Within DFT-r2SCAN, tetragonal Mg4In2N [I41/amd] is found to have a volume of 18 Å³ per atom.